Simulation summary

Formula & Symmetry & Case & Method & Remark & Result \\
\hline
SnGeSeTe & - & 2D form, uniaxially strained in-plane by +1.6%, normal to a shortest lattice vector, remaining dimensions unchanged & PBE+D3(BJ) & - & E$_{strain}$ 0.796 meV per atom; σ$_{2D}$ (uniaxial, tensile positive) 0.304 N/m \\
TaNbO$_5$ & #25 & ε$_{biax}$ = -2% in the (100) plane & SevenNet-0 (machine-learned potential) & - & E$_{strain}$ 10.74 meV per atom; half-trace of the in-plane stress tensor (compression negative) -6.337 GPa \\
A15 triniobium aluminide & #223 & ε$_{biax}$ = +1% in the (110) plane & r²SCAN & doubtful & E$_{strain}$ -1.723 meV per atom \\
RuFe$_3$Si$_4$ & #146 & ε$_{biax}$ = +1% in the (0001) plane & GGA-PBE & - & E$_{strain}$ 3.006 meV per atom; half-trace of the in-plane stress tensor (compression negative) 4.208 GPa \\
Sn3Ge3N8 & Pm & +1.5% biaxial strain in the (001) plane & PET-OMAD-S (machine-learned potential) & - & E$_{strain}$ 3.616 meV per atom; half-trace of the in-plane stress tensor (compression negative) 2.653 GPa \\
KNbO3 & Pm-3m & -0.75% biaxial strain in the (110) plane & SevenNet-0+D3(BJ) (machine-learned potential) & - & E$_{strain}$ 1.573 meV per atom; half-trace of the in-plane stress tensor (compression negative) -2.601 GPa \\
SnPtS$_3$Se & - & 2D form, uniaxial strain ε$_{xx}$ = +3%, x ∥ shortest lattice vector & MACE-MPA-0+D3(BJ) (machine-learned potential) & - & E$_{strain}$ 7.324 meV per atom; σ$_{2D}$ (uniaxial, tensile positive) 2.050 N/m \\
stannite-type Cu$_2$ZnGeTe$_4$ & - & (001) biaxial strain, ε$_∥$ = +2.4%, ε$_⊥$ = 0 & LDA & - & E$_{strain}$ 11.42 meV per atom; half-trace of the in-plane stress tensor (compression negative) 2.883 GPa \\
ZnInAlO$_4$ & #74 & applied [100]–[001] shear of +1.12% & PET-OMAD-S (machine-learned potential) & - & E$_{strain}$ 0.452 meV per atom; shear stress σ$_s$ 1.147 GPa \\
Ga$_2$SeS & #187 & (0001) biaxial strain, ε$_∥$ = -1.5%, ε$_⊥$ = 0 & PBE+D3(BJ) & - & E$_{strain}$ 4.782 meV per atom; half-trace of the in-plane stress tensor (compression negative) -2.077 GPa \\
InAlCO & #156 & ε$_{biax}$ = -1.2% in the (0001) plane & GGA-PBEsol & - & E$_{strain}$ 3.238 meV per atom; half-trace of the in-plane stress tensor (compression negative) -3.065 GPa \\
HfTaSi & Amm2 & +1.5% uniaxial strain along [010] & CHGNet 0.3.0 (machine-learned potential) & - & E$_{strain}$ 0.933 meV per atom; uniaxial stress (tension positive) 1.122 GPa \\
FeNiB$_2$ & #119 & ε$_{biax}$ = -3% in the (110) plane & MACE-MPA-0 (machine-learned potential) & - & E$_{strain}$ 22.85 meV per atom; half-trace of the in-plane stress tensor (compression negative) -16.90 GPa \\
In$_2$PAs & #115 & (001) biaxial strain, ε$_∥$ = +2.25%, ε$_⊥$ = 0 & GFN1-xTB (tight binding) & - & E$_{strain}$ 10.49 meV per atom; half-trace of the in-plane stress tensor (compression negative) 2.595 GPa \\
lithium metaniobate (LiNbO$_3$) & #12 & ε$_{biax}$ = -1% in the (001) plane & MACE-MPA-0+D3(BJ) (machine-learned potential) & - & E$_{strain}$ 1.839 meV per atom; half-trace of the in-plane stress tensor (compression negative) -2.501 GPa \\
PdNiGe$_2$ & #31 & ε$_{biax}$ = -0.8% in the (010) plane & MACE-MPA-0 (machine-learned potential) & - & E$_{strain}$ 0.825 meV per atom; half-trace of the in-plane stress tensor (compression negative) -1.101 GPa \\
L10 NiFe & - & (001) biaxial strain, ε$_∥$ = +1.5%, ε$_⊥$ = 0 & PET-OMat-S (machine-learned potential) & - & E$_{strain}$ 5.347 meV per atom; half-trace of the in-plane stress tensor (compression negative) 4.955 GPa \\
cerium hexaboride (CeB$_6$) & #221 & uniaxial [111] strain of +0.5% & SevenNet-l3i5 (machine-learned potential) & - & E$_{strain}$ 0.120 meV per atom; uniaxial stress (tension positive) 0.772 GPa \\
Mg2HgZnO4 & P4mm & +2.4% shear strain between [110] and [001] & GGA-PBE & - & E$_{strain}$ 0.814 meV per atom; shear stress σ$_s$ 0.922 GPa \\
NaCuSe & #129 & under uniaxial strain of +2.4% in the [110] direction, other dimensions fixed & RPBE & - & E$_{strain}$ 1.985 meV per atom; uniaxial stress (tension positive) 1.202 GPa \\
GeSi3 & Cm & +0.75% uniaxial strain along [100] & MACE-MPA-0 (machine-learned potential) & - & E$_{strain}$ 0.447 meV per atom; uniaxial stress (tension positive) 0.907 GPa \\
Sc$_3$Al$_2$N$_5$ & #166 & ε$_{biax}$ = -3% in the (0001) plane & PET-OMat-S (machine-learned potential) & - & E$_{strain}$ 31.62 meV per atom; half-trace of the in-plane stress tensor (compression negative) -17.36 GPa \\
GeSiO$_4$ & #65 & uniaxial [100] strain of +2% & revPBE+D3(BJ) & - & E$_{strain}$ 4.988 meV per atom; uniaxial stress (tension positive) 8.942 GPa \\
CdHgZn$_2$Te$_4$ & #160 & ε$_{biax}$ = +0.75% in the (0001) plane & Stillinger-Weber (force field) & - & E$_{strain}$ 0.981 meV per atom; half-trace of the in-plane stress tensor (compression negative) 0.674 GPa \\
InSbTe$_3$ & #160 & uniaxial [11$\bar{2}$0] strain of +2% & PBE+D3(BJ) & - & E$_{strain}$ 1.653 meV per atom; uniaxial stress (tension positive) 0.852 GPa \\
Sr$_2$CuO$_4$ & #139 & uniaxial [001] strain of +1.5% & vdW-DF & - & E$_{strain}$ 1.438 meV per atom; uniaxial stress (tension positive) 2.025 GPa \\
Ga$_3$AlAs$_4$ & #38 & uniaxial [001] strain of -4.5% & GFN1-xTB (tight binding) & - & E$_{strain}$ 7.378 meV per atom; uniaxial stress (tension positive) -2.098 GPa \\
α-quartz SiO2 & P3221 & +2.4% biaxial strain in the (0001) plane & GGA-PBEsol & - & E$_{strain}$ 2.496 meV per atom; half-trace of the in-plane stress tensor (compression negative) 1.641 GPa \\
CdZnS2 & P3m1 & +3% uniaxial strain along [11-20] & GGA-PBEsol & doubtful: it includes the strain energy of another functional's geometry & E$_{strain}$ 7.970 meV per atom \\
anatase titanium(IV) oxide & - & (001) biaxial strain, ε$_∥$ = +3%, ε$_⊥$ = 0 & GGA-PBEsol & - & E$_{strain}$ 28.39 meV per atom; half-trace of the in-plane stress tensor (compression negative) 12.74 GPa \\
SrHfSb$_2$Te$_2$ & #99 & ε$_{biax}$ = -0.75% in the (100) plane & PET-OMAD-S+D3(BJ) (machine-learned potential) & - & E$_{strain}$ 0.719 meV per atom; half-trace of the in-plane stress tensor (compression negative) -0.542 GPa \\
YScN$_2$ & #123 & uniaxial [110] strain of +1.6% & optB86b-vdW & - & E$_{strain}$ 3.121 meV per atom; uniaxial stress (tension positive) 4.867 GPa \\